Calculated properties

[r²SCAN] Y7Pt3 (space group P63mc, hexagonal): density = 7.44 g/cm³, energy above competing phases = 15 meV/atom, cohesive energy = 5.47 eV/atom, states at Fermi level = 1.13 per eV per atom